Simulation summary

| Formula | Symmetry | Theory | Result |
|---|---|---|---|
| NbYGe | I4/mmm | DFT-r2SCAN | ρ 6.670 g/cm3; mean nearest-neighbour distance 2.857 Å; unit-cell parameter a 4.012 Å; c 15.74 Å; Nb-site bond length averaged over the 8 nearest neighbours 2.826 Å |
| RhCoBaP$_{2}$ | I$\bar{4}$m2 | DFT-PBEsol | ρ 6.613 g/cm3; mean nearest-neighbour distance 2.475 Å; unit-cell parameter a 3.800 Å; c 12.56 Å; Co-site bond length averaged over the 4 nearest neighbours 2.272 Å |